Calculated properties

amorphous mixed oxide of indium, gallium and zinc in the atomic proportions 3:1:1, In atom (neighbours O at 2.13, 2.16, 2.19, 2.20, 2.22 and 2.53 Å; nearest metal Zn at 3.24 Å; 5.16 Å from the defect) at an O vacancy holding one H (charge 0; as H on metal; the missing O was bonded to 2 In and 1 Zn; nearest metals In at 1.9 Å, Zn at 2.0 Å, In at 2.5 Å, Ga at 3.3 Å and In at 3.5 Å) by LAK on r2SCAN geometries (remark: a learned potential made the glass; it may ionize in a larger cell; this form is never the stable one in HSE06) -> integrated s spin density within the atom's PAW sphere 0.004 electrons, p component of the local spin magnetization in the PAW sphere 0.002 electrons, net spin of d character in the atom's projector augmented-wave sphere 0.000 electrons